- BaNiPF (P4/nmm, No. 129), -0.8% biaxial strain parallel to (001): HISS theoretical band gap 0.00 eV
- trigonal WMoHfO8 (P3m1): rSCAN theoretical band gap 3.79 eV
- Pd7Au (Fm-3m): HISS+SOC theoretical band gap 0.00 eV
- Sc<sub>2</sub>IrNi<sub>3</sub> (R-3m, No. 166): r2SCAN theoretical band gap 0.00 eV